| Formula | Space group | Theory | Result |
|---|---|---|---|
| tetragonal BeSiB₂N₄ | No. 82 | hybrid DFT (HSE06) | computed minimum direct band gap 4.82 eV |
| SbSe | Pbcm | hybrid DFT (HSE06) | computed minimum direct band gap 0.73 eV |
| tetragonal Ca₃Al₂O₆ | No. 139 | hybrid DFT (HSE06) | computed minimum direct band gap 4.40 eV |
| antiperovskite Rb3AuO | Pm-3m | hybrid DFT (HSE06) | computed minimum direct band gap 1.12 eV |
| rhombohedral Si₂O₃ | No. 167 | hybrid DFT (HSE06) | computed minimum direct band gap 5.75 eV |
| Li2GeSe3 | Cc | hybrid DFT (HSE06) | computed minimum direct band gap 2.68 eV; bandgap calculated with spin–orbit coupling (SOC) 2.58 eV |
| MgCdZnAs2 | P3m1 | hybrid DFT (HSE06) | computed minimum direct band gap 0.88 eV |
| rhombohedral LaMoN₃ | No. 161 | hybrid DFT (HSE06) | computed minimum direct band gap 2.33 eV |
| orthorhombic BeTiGeO₅ | No. 62 | hybrid DFT (HSE06) | computed minimum direct band gap 4.25 eV; bandgap calculated with spin–orbit coupling (SOC) 4.11 eV |
| rhombohedral BiBO₃ | No. 167 | DFT (r2SCAN) | computed minimum direct band gap 3.78 eV |
| tetragonal Ga₄Zr₃O₁₂ | No. 125 | hybrid DFT (HSE06) | computed minimum direct band gap 5.25 eV; bandgap calculated with spin–orbit coupling (SOC) 5.25 eV |
| tetragonal CaPb₄Se₅ | No. 139 | hybrid DFT (HSE06) | computed minimum direct band gap 1.13 eV |